mBEEF gives LaAg<sub>3</sub>Au (Imm2, No. 44) (remark: doubtful: the cell and its end members may not have kept one structure) a mixing enthalpy with respect to I4/mmm LaAu<sub>4</sub> and I4/mmm LaAg<sub>4</sub> of -26.24 meV atom⁻¹.